Simulation summary

crystal	space group	functional	computed bandgap [eV]
RuMoTh$_{4}$C$_{4}$	No. 65	r²SCAN	0.00